Crystal  Case  Theory  Remark  Oxygen partial atomic charge (IAO scheme, ground state) [e]
HfO2/SiO2 on Si(001) (model 2)  O atom (bonded to 1 Si at 1.60 Å and 1 Hf at 1.97 Å with an angle of 146°; 0.8 Å into the amorphous SiO2 from the SiO2/HfO2 interface nearest the channel's lower face) in a stack  HSE06  one small model of the interface  -0.87
atomistic model 2 of SiO2 on the (001) surface of silicon  O atom (bonded to 2 Si at 1.64 to 1.71 Å with an angle of 134°; 2.8 Å from the defect's centre; 2.1 Å into the Si from the interface) at a regular Si-Si bond with added H (charge +1; 1.9 Å into the Si from the interface) in a stack  HSE06  one small model of the interface  -0.86